Simulation summary

- gaseous Ta(GeH3)Cl4⁻, doublet, anion of: tetrachloro(germyl)tantalum: ωB97X-D3(BJ) R_Ta–Ge 2.613 angstrom, min. Ta-Cl distance (centre to ligand) 2.331 angstrom, longest Ta–Cl distance from the central atom to a ligand 2.403 angstrom, smallest chlorine–tantalum–chlorine angle 90 deg, largest Cl–Ta–Cl bond angle 178 deg, min ∠Cl-Ta-Ge 89 deg